TaNb2Pd (Cmmm)
functional: r²SCAN
reflectivity for light of wavelength 450 nm: 56 %
reflectivity for light of wavelength 550 nm: 63 %
reflectivity for light of wavelength 633 nm: 67 %
reflectivity for light of wavelength 650 nm: 66 %

YRhIr2B2 (Cmmm)
functional: r²SCAN
reflectivity for light of wavelength 450 nm: 48 %
reflectivity for light of wavelength 550 nm: 54 %
reflectivity for light of wavelength 633 nm: 58 %
reflectivity for light of wavelength 650 nm: 59 %

ScMnP (scandium manganese phosphide) (#189)
functional: r²SCAN
reflectivity for light of wavelength 450 nm: 37 %
reflectivity for light of wavelength 550 nm: 51 %
reflectivity for light of wavelength 633 nm: 50 %
reflectivity for light of wavelength 650 nm: 50 %

NpSb (Fm-3m)
functional: r2SCAN+rVV10
reflectivity for light of wavelength 450 nm: 36 %
reflectivity for light of wavelength 550 nm: 38 %
reflectivity for light of wavelength 633 nm: 39 %
reflectivity for light of wavelength 650 nm: 39 %

Y<sub>4</sub>PdGe<sub>3</sub> (yttrium palladium germanide) (#25)
functional: r²SCAN
reflectivity for light of wavelength 450 nm: 41 %
reflectivity for light of wavelength 550 nm: 43 %
reflectivity for light of wavelength 633 nm: 48 %
reflectivity for light of wavelength 650 nm: 48 %

intermetallic TiPt<sub>2</sub>Au (#59)
functional: r²SCAN
reflectivity for light of wavelength 450 nm: 56 %
reflectivity for light of wavelength 550 nm: 55 %
reflectivity for light of wavelength 633 nm: 59 %
reflectivity for light of wavelength 650 nm: 58 %

intermetallic HfTaFe<sub>2</sub> (#123)
functional: r²SCAN
reflectivity for light of wavelength 450 nm: 53 %
reflectivity for light of wavelength 550 nm: 52 %
reflectivity for light of wavelength 633 nm: 54 %
reflectivity for light of wavelength 650 nm: 54 %

intermetallic MgFeRhPt (#216)
functional: r²SCAN
reflectivity for light of wavelength 450 nm: 56 %
reflectivity for light of wavelength 550 nm: 54 %
reflectivity for light of wavelength 633 nm: 56 %
reflectivity for light of wavelength 650 nm: 57 %

Sc<sub>3</sub>RuRh<sub>2</sub>Si<sub>3</sub> (scandium ruthenium rhodium silicide) (#38)
functional: r²SCAN
reflectivity for light of wavelength 450 nm: 47 %
reflectivity for light of wavelength 550 nm: 45 %
reflectivity for light of wavelength 633 nm: 49 %
reflectivity for light of wavelength 650 nm: 51 %

SbSe<sub>2</sub> (#63)
functional: r2SCAN+rVV10
reflectivity for light of wavelength 450 nm: 60 %
reflectivity for light of wavelength 550 nm: 56 %
reflectivity for light of wavelength 633 nm: 56 %
reflectivity for light of wavelength 650 nm: 55 %

intermetallic LaAg<sub>2</sub>Zn<sub>3</sub> (#63)
functional: r²SCAN
reflectivity for light of wavelength 450 nm: 57 %
reflectivity for light of wavelength 550 nm: 66 %
reflectivity for light of wavelength 633 nm: 64 %
reflectivity for light of wavelength 650 nm: 63 %

ZrNb4 (C2/m)
functional: r²SCAN
reflectivity for light of wavelength 450 nm: 53 %
reflectivity for light of wavelength 550 nm: 52 %
reflectivity for light of wavelength 633 nm: 58 %
reflectivity for light of wavelength 650 nm: 60 %

CaLaCuGe3 (Fmmm)
functional: r²SCAN
reflectivity for light of wavelength 450 nm: 46 %
reflectivity for light of wavelength 550 nm: 47 %
reflectivity for light of wavelength 633 nm: 46 %
reflectivity for light of wavelength 650 nm: 46 %

NiPtSb (P21/m)
functional: r²SCAN
reflectivity for light of wavelength 450 nm: 47 %
reflectivity for light of wavelength 550 nm: 49 %
reflectivity for light of wavelength 633 nm: 53 %
reflectivity for light of wavelength 650 nm: 53 %

intermetallic YSc<sub>2</sub>Mg<sub>8</sub> (#12)
functional: r²SCAN
reflectivity for light of wavelength 450 nm: 62 %
reflectivity for light of wavelength 550 nm: 66 %
reflectivity for light of wavelength 633 nm: 66 %
reflectivity for light of wavelength 650 nm: 66 %

ordered YGe<sub>0.5</sub>Si<sub>0.5</sub> (#26)
functional: r²SCAN
reflectivity for light of wavelength 450 nm: 44 %
reflectivity for light of wavelength 550 nm: 43 %
reflectivity for light of wavelength 633 nm: 41 %
reflectivity for light of wavelength 650 nm: 41 %

intermetallic SrPdCu (#74)
functional: r²SCAN
reflectivity for light of wavelength 450 nm: 51 %
reflectivity for light of wavelength 550 nm: 55 %
reflectivity for light of wavelength 633 nm: 54 %
reflectivity for light of wavelength 650 nm: 53 %

Ba2Pd6ZnSn (C2/m)
functional: r²SCAN
reflectivity for light of wavelength 450 nm: 54 %
reflectivity for light of wavelength 550 nm: 52 %
reflectivity for light of wavelength 633 nm: 51 %
reflectivity for light of wavelength 650 nm: 51 %

Na<sub>4</sub>PdPtH<sub>4</sub> (sodium palladium platinum hydride) (#123)
functional: r²SCAN
reflectivity for light of wavelength 450 nm: 41 %
reflectivity for light of wavelength 550 nm: 45 %
reflectivity for light of wavelength 633 nm: 48 %
reflectivity for light of wavelength 650 nm: 47 %

ordered Ta<sub>0.5</sub>Nb<sub>1.5</sub>Ga (#65)
functional: r²SCAN
reflectivity for light of wavelength 450 nm: 55 %
reflectivity for light of wavelength 550 nm: 58 %
reflectivity for light of wavelength 633 nm: 58 %
reflectivity for light of wavelength 650 nm: 58 %

Y<sub>2</sub>MgSb<sub>4</sub> (yttrium magnesium antimonide) (#115)
functional: r2SCAN+rVV10
reflectivity for light of wavelength 450 nm: 43 %
reflectivity for light of wavelength 550 nm: 41 %
reflectivity for light of wavelength 633 nm: 41 %
reflectivity for light of wavelength 650 nm: 40 %

intermetallic CaNi<sub>4</sub>Ga<sub>4</sub> (#137)
functional: r²SCAN
reflectivity for light of wavelength 450 nm: 41 %
reflectivity for light of wavelength 550 nm: 49 %
reflectivity for light of wavelength 633 nm: 56 %
reflectivity for light of wavelength 650 nm: 57 %

ScPd<sub>7</sub>P<sub>2</sub> (scandium palladium phosphide) (#139)
functional: r²SCAN
reflectivity for light of wavelength 450 nm: 53 %
reflectivity for light of wavelength 550 nm: 56 %
reflectivity for light of wavelength 633 nm: 59 %
reflectivity for light of wavelength 650 nm: 58 %

Mg3AgAu (C2/m)
functional: r²SCAN
reflectivity for light of wavelength 450 nm: 78 %
reflectivity for light of wavelength 550 nm: 83 %
reflectivity for light of wavelength 633 nm: 81 %
reflectivity for light of wavelength 650 nm: 81 %